First-principles data

Mg2ZnO3 (P-3m1), ion: Zn, by: vacancy, directions: 1
functional: a search for hops corrected in HSE06 (with a learned potential, which alone relaxed some or all structures)
HSE06 migration energy for vacancy-mediated Zn diffusion along the most favorable pathway: 1.08 eV